Calculated properties

monoclinic ordered Ga₀.₇₅Al₀.₂₅N [Pm], (001) in-plane biaxial strain of -2.25%, no out-of-plane cell relaxation by HSE06@PBE -> calculated bandgap 3.82 eV [experimental value: Ga0.75Al0.25N (alloy): optical gap 4.2 eV (film, nanostructure, 10 K, approximate absorption edge, waveguide layer in GaN quantum dot heterostructure, photoluminescence excitation)]